Calculated properties

AgGaO₂ (I4̄2d, No. 122) by DFT-HSE06 -> calculated smallest valence-to-conduction band separation at the same k-point 1.76 eV, mass density 6.35 g/cm^3, energy above the convex hull of competing phases 44 meV atom⁻¹; vs experiment: AgGaO2 (β, cristobalite structure, Pna21): band gap = 2.18 eV
NaMn₂SbPo (I4₁md, No. 109) by DFT-r2SCAN -> max. AM spin splitting 0.54 eV, average altermagnetic spin splitting 0.189 eV, E(lowest non-altermagnetic order) − E(lowest altermagnetic order) 0.8 meV per magnetic atom
Pr₃Lu₂Au₄ (P6₃/mcm, No. 193) by DFT-r2SCAN -> atomic volume 25.8 Å³ per atom
ordered BaMg₀.₅Hg₁.₅Bi₂ (P4̄m2, No. 115) by r2SCAN+rVV10 -> formation energy per atom -0.49 eV/atom
Ce3O3Br2 (P4/nmm) by DFT-HSE06 -> calculated electronic band gap 0.13 eV
ZnNi3Fe2O8 (Cm) by DFT-r2SCAN -> maximum local magnetic moment 3.79 μ_B, magnetisation μ0M 0.33 T, absolute value of the spin polarization at EF 100 %, energy advantage of parallel spin alignment over the best alternative arrangement -117.9 meV per magnetic atom
NaSn₃ (I4₁32, No. 214) by DFT-r2SCAN -> net magnetization 0.00 μ_B/atom
K₂NiO₃ (C2/c, No. 15) by DFT-r2SCAN -> calculated electronic band gap 1.00 eV
Hf₃Co₇Be₂ (R3̄m, No. 166) by DFT-PBE -> atomic volume 12.4 Å³ per atom
TbCuAs₂ (P4/nmm, No. 129) by DFT-PBE (remark: 4f levels left out) -> calculated electronic band gap 0.00 eV
Na₁₀Fe₂O₇ (Cm, No. 8) by DFT-r2SCAN -> maximum local magnetic moment 3.13 μ_B, magnetisation μ0M 0.00 T, energy advantage of parallel spin alignment over the best alternative arrangement -28 meV per magnetic atom
CeIrPt2 (P4/mmm) by DFT-r2SCAN -> atomic volume 17.4 Å³ per atom
HfTaV₄ (F4̄3m, No. 216) by DFT-PBE -> mass density 9.94 g/cm^3, cohesive energy (E_coh) 6.04 eV/atom, Fermi-level density of states 2.33 per eV per atom
AgZn₂InTe₄ (I4̄2m, No. 121) by DFT-HSE06 -> calculated smallest valence-to-conduction band separation at the same k-point 1.46 eV, mass density 5.69 g/cm^3, energy above the convex hull of competing phases 9 meV atom⁻¹
BaMgTaN3 (Imm2) by DFT-r2SCAN -> elastic shear modulus 51 GPa, Young's modulus 135 GPa
ScTaIr₂ (I4/mmm, No. 139) by DFT-PBE -> atomic volume 16.5 Å³ per atom